Calculated properties

At the DFT-r2SCAN level, cubic K3Sb (space group Fm-3m) (at 4 GPa) shows a hole conductivity effective mass (directional harmonic mean) of 0.974 mₑ.
At the PBE+D3(BJ) level, InGaAl2O6 (space group R3) shows a hole conductivity effective mass (directional harmonic mean) of 2.014 mₑ.
At the DFT (LDA) level, tetragonal YTaO₄ (space group P-4m2) (remark: doubtful) shows a hole conductivity effective mass (directional harmonic mean) of 1.410 mₑ.
According to LDA+U, delafossite-type CuTaN₂ has a hole conductivity effective mass (directional harmonic mean) of 0.304 mₑ.
According to DFT (LDA), GaAlBN3 (space group P63mc) has a hole conductivity effective mass (directional harmonic mean) of 0.523 mₑ.
At the mBJ level, monoclinic Y₂SiGeO₇ (space group Cm) (remark: doubtful) shows a hole conductivity effective mass (directional harmonic mean) of 3.594 mₑ.
At the DFT-PBEsol level, monoclinic GaAl₄As₅ (space group Cm) shows a hole conductivity effective mass (directional harmonic mean) of 0.202 mₑ.
According to AM05, rhombohedral Y₂Sc₂InN₅ (space group R3m) (-1.5% biaxial strain in the (11-20) plane) has a hole conductivity effective mass (directional harmonic mean) of 0.416 mₑ, a strain energy E_s of 7.176 meV atom⁻¹ and a mean biaxial stress (tension positive) of -6.133 GPa.
At the PBE+U+D3(BJ) level, Zr3TiSe8 (space group Pmm2) (remark: doubtful: it relaxed to a cell whose proportions differ from the given one's by over 8%) shows a hole conductivity effective mass (directional harmonic mean) of 0.302 mₑ.
At the DFT-PBE level, Ca2CdZnO4 (space group Pm) shows a hole conductivity effective mass (directional harmonic mean) of 1.352 mₑ.
According to DFT-PBE, rhombohedral In₄AlN₅ (space group R-3m) (remark: doubtful) has a hole conductivity effective mass (directional harmonic mean) of 0.643 mₑ.
At the DFT-PBE level, hexagonal La₃AgGeS₇ (space group P6₃) (+2% biaxial strain in the (0001) plane) shows a hole conductivity effective mass (directional harmonic mean) of 1.223 mₑ, a strain energy E_s of 5.326 meV atom⁻¹ and a mean biaxial stress (tension positive) of 1.854 GPa.
According to DFT-PBEsol, rhombohedral Mg₃AlGaO₆ (space group R3m) (remark: doubtful) has a hole conductivity effective mass (directional harmonic mean) of 3.760 mₑ.
At the DFT-r2SCAN level, tetragonal KScAg₄O₄ (space group I-4m2) (at 5 GPa) (remark: doubtful) shows a hole conductivity effective mass (directional harmonic mean) of 1.694 mₑ.
At the DFT-PBE level, rhombohedral Mg₂Zn₅STe₆ (space group R3m) shows a hole conductivity effective mass (directional harmonic mean) of 0.277 mₑ.
At the RPBE level, rhombohedral Sc₂Y₃In₃O₁₂ (space group R3) (remark: doubtful) shows a hole conductivity effective mass (directional harmonic mean) of 3.140 mₑ.
According to SCAN, a nanosheet of In₆Se₅S (remark: doubtful) has a hole conductivity effective mass (directional harmonic mean) of 6.004 mₑ.
According to DFT (LDA), SnO2 (space group P213) (remark: doubtful) has a hole conductivity effective mass (directional harmonic mean) of 8.902 mₑ.
At the optB88-vdW level, anhydrite (CaSO4) (space group Cmcm) (+0.5% biaxial strain in the (100) plane) shows a hole conductivity effective mass (directional harmonic mean) of 3.175 mₑ, a strain energy E_s of 0.373 meV atom⁻¹ and a mean biaxial stress (tension positive) of 0.902 GPa.
At the DFT (LDA) level, tetragonal MgAg₂SiS₄ (space group I-4) shows a hole conductivity effective mass (directional harmonic mean) of 1.070 mₑ.
At the TPSS level, tetragonal SrZnPF (space group P4/nmm) shows a hole conductivity effective mass (directional harmonic mean) of 0.451 mₑ.
At the DFT (LDA) level, tetragonal BaSrTi₂O₆ (space group P4/mmm) (+1.5% biaxial strain in the (001) plane) (remark: doubtful) shows a hole conductivity effective mass (directional harmonic mean) of 1.137 mₑ.
According to DFT-PBE, rhombohedral ScGaN₂ (space group R-3m) (-0.75% uniaxial strain along [0001]) has a hole conductivity effective mass (directional harmonic mean) of 0.640 mₑ, a strain energy E_s of 0.746 meV atom⁻¹ and a longitudinal stress in uniaxial tension (+) or compression (−) of -2.803 GPa.
At the LAK level, rhombohedral In₃GaP₄ (space group R3m) (-2.4% biaxial strain in the (0001) plane) shows a hole conductivity effective mass (directional harmonic mean) of 0.265 mₑ.
According to DFT-r2SCAN, tetragonal Ba₂TiSi₂O₈ (space group P4bm) (+4.5% biaxial strain in the (001) plane) has a hole conductivity effective mass (directional harmonic mean) of 2.671 mₑ and a mean biaxial stress (tension positive) of 9.849 GPa.
According to DFT-r2SCAN, orthorhombic Al₃P₂As (space group Pmm2) (+2.4% shear strain between [001] and [100]) has a hole conductivity effective mass (directional harmonic mean) of 0.342 mₑ.
According to DFT-PBEsol, monoclinic Na₃LiNb₄O₁₂ (space group C2) (-0.75% biaxial strain in the (001) plane) has a hole conductivity effective mass (directional harmonic mean) of 3.185 mₑ, a strain energy E_s of 1.163 meV atom⁻¹ and a mean biaxial stress (tension positive) of -1.885 GPa.
According to PBE+D4, monoclinic InGa₂AlO₆ (space group Cm) (-1.6% biaxial strain in the (001) plane) (remark: doubtful) has a hole conductivity effective mass (directional harmonic mean) of 4.936 mₑ.
According to DFT (LDA), orthorhombic TiSiO₄ (space group Pnc2) has a hole conductivity effective mass (directional harmonic mean) of 1.442 mₑ.
According to DFT (LDA), orthorhombic In₂SiO₅ (space group Pnma) has a hole conductivity effective mass (directional harmonic mean) of 3.810 mₑ.
At the DFT-PBEsol level, orthorhombic SrCaAsI (space group Pmm2) shows a hole conductivity effective mass (directional harmonic mean) of 0.850 mₑ.
According to DFT-PBEsol, KZnAs (space group P63/mmc) has a hole conductivity effective mass (directional harmonic mean) of 0.080 mₑ.